[WC] WCu2MgN4 [I-42m]: near-Fermi-level density of states (DOS, window half-width ≈ 0.2 eV) = 0.714 states/eV per atom
[PBEsol] CoGaF6 [R-3], +1.5% uniaxial strain along [0001]: near-Fermi-level density of states (DOS, window half-width ≈ 0.2 eV) = 0.766 states/eV per atom, spin polarization around the Fermi energy = -100 %, largest local magnetic moment (spin contribution) = 3.111 Bohr magnetons, energy difference ΔE with respect to the unstrained lattice = 0.761 meV atom⁻¹, uniaxial stress (+ tensile, − compressive) = 1.349 GPa
[HSE06] AlCu2Co2Rh [Imm2]: near-Fermi-level density of states (DOS, window half-width ≈ 0.2 eV) = 0.248 states/eV per atom, spin polarization around the Fermi energy = -8.06 %, largest local magnetic moment (spin contribution) = 2.184 Bohr magnetons
[SCAN+rVV10] Zn2PdCu3Ca [Fmm2] (remark: doubtful): near-Fermi-level density of states (DOS, window half-width ≈ 0.2 eV) = 0.334 states/eV per atom
[AM05] Ag9Cu [P4/m], +1.5% biaxial strain in the (100) plane: near-Fermi-level density of states (DOS, window half-width ≈ 0.2 eV) = 0.265 states/eV per atom
[LDA] Mg3CuN [Pm-3m]: near-Fermi-level density of states (DOS, window half-width ≈ 0.2 eV) = 0.282 states/eV per atom, Voigt–Reuss–Hill shear modulus = 55.10 GPa, VRH-averaged elastic modulus E = 136.7 GPa, c11 = 162.5 GPa, c12 = 50.73 GPa, c44 = 54.59 GPa
[PBEsol] VSe [P63/mmc], -2.4% biaxial strain in the (10-10) plane (remark: not the ground state): near-Fermi-level density of states (DOS, window half-width ≈ 0.2 eV) = 0.928 states/eV per atom, Fermi velocity averaged over the Fermi surface = 2.190 10⁵ m/s, spin polarization around the Fermi energy = 34.86 %, largest local magnetic moment (spin contribution) = 1.705 Bohr magnetons, energy difference ΔE with respect to the unstrained lattice = 7.430 meV atom⁻¹, mean in-plane stress σ_∥ (positive = tensile) = -3.186 GPa
[r2SCAN] Mo5Nb2 [I4/mmm], +1.6% uniaxial strain along [110]: near-Fermi-level density of states (DOS, window half-width ≈ 0.2 eV) = 0.507 states/eV per atom, energy difference ΔE with respect to the unstrained lattice = 2.946 meV atom⁻¹, uniaxial stress (+ tensile, − compressive) = 3.632 GPa
[optB88-vdW] Ta5C3P2 [R-3m]: near-Fermi-level density of states (DOS, window half-width ≈ 0.2 eV) = 0.281 states/eV per atom
[PBEsol+SOC] ScNb2Al4 [I4/mmm]: near-Fermi-level density of states (DOS, window half-width ≈ 0.2 eV) = 0.477 states/eV per atom
[AM05] double perovskite ReCaBa2O6 [I4/m]: near-Fermi-level density of states (DOS, window half-width ≈ 0.2 eV) = 0.434 states/eV per atom
[PBEsol] Co3V [Pm-3m]: near-Fermi-level density of states (DOS, window half-width ≈ 0.2 eV) = 0.861 states/eV per atom, Fermi velocity averaged over the Fermi surface = 2.760 10⁵ m/s
[BLYP] Al2Co2Ir2CuHf [P-4m2], -3% biaxial strain in the (001) plane: near-Fermi-level density of states (DOS, window half-width ≈ 0.2 eV) = 0.478 states/eV per atom
[r²SCAN+SOC] Sr2IrPt3Tl4 [P-4m2]: near-Fermi-level density of states (DOS, window half-width ≈ 0.2 eV) = 0.446 states/eV per atom
[PBEsol] Mo3Ru [P2_1/m]: near-Fermi-level density of states (DOS, window half-width ≈ 0.2 eV) = 0.928 states/eV per atom
[r2SCAN] Fe2CaC2 [I4/mmm], at 6 GPa: near-Fermi-level density of states (DOS, window half-width ≈ 0.2 eV) = 0.514 states/eV per atom